1. Si(100)-(2×1) passivated with one H per dimer atom (two per dimer), etch step Br2(g) → Br (on its neighbour Si) + Br (on the site's own Si), with the surface's Si-Si parted (the first reaction of Br2 near the Si-Si back bond of (*Si)2(*SiH)SiH), 1.18 nm² slab cell: r2SCAN+rVV10 Br···Br separation in the transition state, a bond that is broken 2.52 Å, lower bound on the imaginary frequency of the first-order saddle point 103 cm⁻¹